First-principles data

According to r²SCAN, CaNi2Sn (Pmma, orthorhombic) has an ε1 at 633 nm of -6.5 and an ε″(633 nm) of 13.